Computed values

Calculations on 4H-BaRhO3 (P63/mmc) with DFT (r2SCAN) yield an E_f of -1.85 eV atom⁻¹.